Calculated properties

We ran PBE0-D3(BJ)//ωB97X-D3(BJ) on the gas-phase ion-pair formation e⁻ + SnMe2F2 → SnMe2F⁺ + F⁻ + e⁻ (remark: not checked against measurements) and found that its thermodynamic energy threshold E_thr at 0 K is 8.88 eV.